HSE06 hybrid DFT predicts that the point defect As_Al in Al2SiO5 glass (remark: this method missed its lab check; a learned potential made the glass; HSE06 spreads holes too much in silica; often inside a band) has a standard deviation over sites of the vertical level above valence band (charge +1 to +2) of 0.62 eV.